DFT results

rev-vdW-DF2 run on reaction cyclo[C(CH2CH3)CH2CHCHCHCH]* → PhEt* + H* on Mo(110), PhEt: ethylbenzene finished: C-H bond length in the transition state (breaking bond) = 1.43 Å, magnitude of the imaginary vibrational wavenumber at the saddle point, slab kept rigid = 852 cm-1, total net Bader charge of the adsorbed species in the TS geometry = -1.07 e, ZPE correction to the forward barrier = -0.10 eV